DFT results

- monoclinic ordered Hf$_{0.5}$Zr$_{0.5}$O$_2$ (Pc), vacancy on the oxygen sublattice (V$_\text{O}$), polar orthorhombic phase, Hf and Zr in alternate (001) planes, charge -1, spin 1/2, on the O site with 2 Hf and 2 Zr at a mean 2.19 Å, about C1 symmetry, nucleus: Zr with 6 O at 2.10 to 2.42 Å, with the most spin: PBEsol on HSE06 geometries (remark: hardly checked against measurements for such a metal; much of the isotropic part may be the PAW potential's error; the isotropic part is numerically unsure by about 3 MHz; the orbital term is left out, and may be large; the isotropic part lacks core polarization) isotropic component of the ⁹¹Zr hyperfine tensor 25.8 MHz
- baddeleyite (zirconia), hydrogen interstitial defect (H$_\text{i}$), charge 0, spin 1/2, about C1 symmetry, nucleus: Zr with 7 O at 2.05 to 2.30 Å, 5.71 Å from the atom with the most spin: HSE06 hybrid DFT (remark: hardly checked against measurements for such a metal; this charge is never the stable one; much of the isotropic part may be the PAW potential's error; the isotropic part is numerically unsure by about 3 MHz; the orbital term is left out, and may be large; the isotropic part lacks core polarization) isotropic component of the ⁹¹Zr hyperfine tensor -6.02 MHz